Simulation summary

PET-OMAD-S (machine-learned potential) gives Y<sub>2</sub>AgSn (P4/mmm, no. 123) a compression modulus of 64 GPa.
EAM (force field) predicts that TiTaWMo (Pmmm, no. 47) has a compression modulus of 214 GPa.
PBEsol gives Zr<sub>3</sub>VRu<sub>4</sub> (Im-3m, no. 229) a compression modulus of 208 GPa.
PET-OMat-S+D3(BJ) (machine-learned potential) gives Hg<sub>4</sub>TeSe<sub>3</sub> (Pm, no. 6) a compression modulus of 22 GPa.